Calculations on N substituting for O in YAlO3 [R-3c] (16.7% N) with r2SCAN yield a lattice constant a of 5.299 Å, a c of 12.59 Å, an average distance from the dopant site to its 2 nearest neighbors of 1.926 Å and a relative change in mean atomic volume of 1.875 %.
Calculations on the (010) surface of InSc3YN5 [Imm2, orthorhombic] (6.9 Å film) with optB88-vdW (remark: doubtful: it includes the strain energy of another functional's geometry) yield a surface formation energy of 1.24 J/m^2.
Calculations on the (111) surface of delta-titanium hydride [Fm-3m, cubic] (12.8 Å film) with LDA (remark: doubtful: it includes the strain energy of another functional's geometry) yield a surface formation energy of 1.86 J/m^2.
Calculations on the (001) surface of manganese monogermanide [P213, cubic] (9.4 Å film) with PBEsol yield a spin polarisation of the electronic states near the Fermi level of 5.42 % and a highest spin magnetic moment among all atomic sites of 2.811 μB.